Calculated properties

Ga₂O₃ (amorphous), O atom (bonded to 3 Ga; 2.78 Å from the defect) at an O vacancy holding two H (charge +2; as one H on metal and a hydroxyl; the missing O was bonded to 3 Ga; nearest metals Ga at 1.7 Å, Ga at 2.1 Å, Ga at 2.9 Å, Ga at 3.3 Å and Ga at 3.4 Å) / r²SCAN (remark: not checked against measurements; a learned potential made the glass; without the cell's charged background, about 0.2 eV higher per unit of positive charge; with the core hole its sign may differ) / initial-state O 1s binding-energy shift (relative to its element's mean in the defect-free film) 0.29 eV / initial-state O 1s binding-energy shift (relative to the same atom without the defect) 0.37 eV
amorphous mixed oxide of indium, gallium and zinc in the atomic proportions 2:1:3, O atom (bonded to 3 In and 1 Zn; 3.88 Å from the defect) at an O vacancy (charge +2; the missing O was bonded to 2 In and 2 Zn; nearest metals Zn at 2.1 Å, In at 2.3 Å, In at 2.3 Å, Zn at 2.4 Å and Zn at 3.5 Å) / r²SCAN (remark: not checked against measurements; a learned potential made the glass; without the cell's charged background, about 0.2 eV higher per unit of positive charge; with the core hole its sign may differ) / initial-state O 1s binding-energy shift (relative to its element's mean in the defect-free film) 0.60 eV / initial-state O 1s binding-energy shift (relative to the same atom without the defect) 0.52 eV
a-Ga-Zn-O (cation ratio Ga:Zn = 1:1), O atom (bonded to 1 Ga and 2 Zn; 2.89 Å from the defect) at an O vacancy (charge 0; the missing O was bonded to 2 Ga and 1 Zn; nearest metals Ga at 1.5 Å, Ga at 1.6 Å, Zn at 2.3 Å, Zn at 3.3 Å and Ga at 3.6 Å) / r²SCAN (remark: not checked against measurements; a learned potential made the glass; with the core hole its sign may differ) / initial-state O 1s binding-energy shift (relative to its element's mean in the defect-free film) -0.12 eV / initial-state O 1s binding-energy shift (relative to the same atom without the defect) -0.03 eV
a-In-Ga-O (cation ratio In:Ga = 2:1), O atom (bonded to 1 In and 2 Ga; 3.69 Å from the defect) at an O vacancy holding one H (charge +1; as H on metal; the missing O was bonded to 2 In and 1 Ga; nearest metals Ga at 1.9 Å, In at 2.3 Å, In at 2.6 Å, In at 3.2 Å and In at 3.4 Å) / r²SCAN (remark: not checked against measurements; a learned potential made the glass; without the cell's charged background, about 0.2 eV higher per unit of positive charge; with the core hole its sign may differ) / initial-state O 1s binding-energy shift (relative to its element's mean in the defect-free film) -0.27 eV / initial-state O 1s binding-energy shift (relative to the same atom without the defect) 0.09 eV
amorphous mixed oxide of indium, gallium and zinc in the atomic proportions 1:4:1, O atom (bonded to 3 Ga; 3.94 Å from the defect) at an O vacancy holding two H (charge +2; as one H on metal and a hydroxyl; the missing O was bonded to 1 In, 1 Ga and 1 Zn; nearest metals Ga at 2.1 Å, Zn at 2.2 Å, In at 2.7 Å, Ga at 2.8 Å and Zn at 3.1 Å) / r²SCAN (remark: not checked against measurements; a learned potential made the glass; without the cell's charged background, about 0.2 eV higher per unit of positive charge; with the core hole its sign may differ) / initial-state O 1s binding-energy shift (relative to its element's mean in the defect-free film) 0.43 eV / initial-state O 1s binding-energy shift (relative to the same atom without the defect) 0.17 eV
a-In-Zn-O (cation ratio In:Zn = 1:5), O atom (bonded to 2 In and 2 Zn; 3.61 Å from the defect) at an O vacancy holding one H (charge -1; as H on metal; the missing O was bonded to 2 In and 1 Zn; nearest metals In at 1.7 Å, Zn at 1.8 Å, In at 2.6 Å, Zn at 2.8 Å and In at 3.0 Å) / r²SCAN (remark: not checked against measurements; a learned potential made the glass; it may ionize in a larger cell; metals trap two of the electrons, and in HSE06 such forms are almost never as stable as charge +1; without the cell's charged background, about 0.2 eV higher per unit of positive charge; with the core hole its sign may differ) / initial-state O 1s binding-energy shift (relative to its element's mean in the defect-free film) 0.03 eV / initial-state O 1s binding-energy shift (relative to the same atom without the defect) -0.10 eV
a-In-Zn-O (cation ratio In:Zn = 5:1), O atom (bonded to 4 In; 3.44 Å from the defect) at interstitial H (charge -1; as a hydroxyl; nearest metals Zn at 2.6 Å, In at 2.6 Å, In at 2.7 Å, In at 2.8 Å and In at 2.8 Å) / r²SCAN (remark: not checked against measurements; a learned potential made the glass; it may ionize in a larger cell; metals trap two of the electrons, and in HSE06 such forms are almost never as stable as charge +1; includes a lasting rearrangement of the glass; without the cell's charged background, about 0.2 eV higher per unit of positive charge; with the core hole its sign may differ) / initial-state O 1s binding-energy shift (relative to its element's mean in the defect-free film) -0.19 eV / initial-state O 1s binding-energy shift (relative to the same atom without the defect) -0.73 eV
amorphous In-Ga-Zn oxide (In:Ga:Zn = 2:1:2), O atom (bonded to 1 In, 1 Ga and 1 Zn; 3.73 Å from the defect) at an O vacancy holding one H (charge +1; as H on metal; the missing O was bonded to 1 Ga and 3 Zn; nearest metals Zn at 2.0 Å, Zn at 2.2 Å, Ga at 2.3 Å, Zn at 2.7 Å and Zn at 3.3 Å) / r²SCAN (remark: not checked against measurements; a learned potential made the glass; without the cell's charged background, about 0.2 eV higher per unit of positive charge; with the core hole its sign may differ) / initial-state O 1s binding-energy shift (relative to its element's mean in the defect-free film) -0.27 eV / initial-state O 1s binding-energy shift (relative to the same atom without the defect) -0.01 eV
amorphous In-Ga-Zn oxide (In:Ga:Zn = 1:3:6), O atom (bonded to 2 Ga and 2 Zn; 3.50 Å from the defect) at an O vacancy with one H 2.9 Å away (charge -1; as H on metal; the missing O was bonded to 1 Ga and 3 Zn; the metals nearest to the vacant site are Zn at 1.7 Å, Ga at 1.7 Å, Zn at 1.7 Å, Zn at 2.6 Å and Zn at 2.9 Å) / r²SCAN (remark: not checked against measurements; a learned potential made the glass; metals trap two of the electrons, and in HSE06 such forms are almost never as stable as charge +1; without the cell's charged background, about 0.2 eV higher per unit of positive charge; with the core hole its sign may differ) / initial-state O 1s binding-energy shift (relative to its element's mean in the defect-free film) 0.59 eV / initial-state O 1s binding-energy shift (relative to the same atom without the defect) -0.12 eV
a-Ga-Zn-O (cation ratio Ga:Zn = 1:2), O atom (bonded to 1 Ga and 3 Zn; 3.63 Å from the defect) at an O vacancy with one H 3.9 Å away (charge -1; as H on metal; the missing O was bonded to 4 Zn; the metals nearest to the vacant site are Zn at 1.6 Å, Zn at 1.8 Å, Zn at 1.9 Å, Zn at 2.1 Å and Zn at 2.9 Å) / r²SCAN (remark: not checked against measurements; a learned potential made the glass; it may ionize in a larger cell; metals trap two of the electrons, and in HSE06 such forms are almost never as stable as charge +1; without the cell's charged background, about 0.2 eV higher per unit of positive charge; with the core hole its sign may differ) / initial-state O 1s binding-energy shift (relative to its element's mean in the defect-free film) 0.25 eV / initial-state O 1s binding-energy shift (relative to the same atom without the defect) -0.23 eV
amorphous mixed oxide of indium, gallium and zinc in the atomic proportions 10:1:1, O atom (bonded to 3 In; 3.70 Å from the defect) at interstitial H (charge -1; as H on metal; nearest metals In at 1.9 Å, In at 2.1 Å, Ga at 2.3 Å, Ga at 2.6 Å and In at 2.8 Å) / r²SCAN (remark: not checked against measurements; a learned potential made the glass; usually not the lowest form at this charge; without the cell's charged background, about 0.2 eV higher per unit of positive charge; with the core hole its sign may differ) / initial-state O 1s binding-energy shift (relative to its element's mean in the defect-free film) -0.01 eV / initial-state O 1s binding-energy shift (relative to the same atom without the defect) -0.03 eV
a-In-Zn-O (cation ratio In:Zn = 2:1), O atom (bonded to 4 In; 3.00 Å from the defect) at an O vacancy holding one H (charge +1; as H on metal; the missing O was bonded to 3 In and 1 Zn; nearest metals In at 1.9 Å, In at 2.3 Å, In at 2.3 Å, Zn at 2.7 Å and In at 3.3 Å) / r²SCAN (remark: not checked against measurements; a learned potential made the glass; without the cell's charged background, about 0.2 eV higher per unit of positive charge; with the core hole its sign may differ) / initial-state O 1s binding-energy shift (relative to its element's mean in the defect-free film) 0.28 eV / initial-state O 1s binding-energy shift (relative to the same atom without the defect) 0.01 eV